Simulation summary

Task: estimate the TASK result for the Ca_Ga defect near the interface of Si3N4 with the polar faces of GaN (3.0 Å into the GaN from interface 1, the Ga face, (0001), of GaN against Si3N4) (remark: one site in one model; shallow levels aren't counted).
Answer: energetically favoured charge state with E_F at the top of the GaN valence band 0.00 e and most stable defect charge when the Fermi energy is at the bottom of the GaN conduction band -1 e

Task: estimate the TASK result for an O vacancy with 2 N in place of 2 O beside it near the interface of Al2O3 on GaN(0001) (0.8 Å into the amorphous Al2O3 from interface 1, the Ga face, (0001), of GaN against Al2O3) (remark: one site in one model; shallow levels aren't counted; involves a charge at which two N have bonded as N2 or its anion; the defect moves or rebonds away from this site; includes a wider rearrangement of the stack).
Answer: energetically favoured charge state with E_F at the top of the GaN valence band 4 e and most stable defect charge when the Fermi energy is at the bottom of the GaN conduction band 0.00 e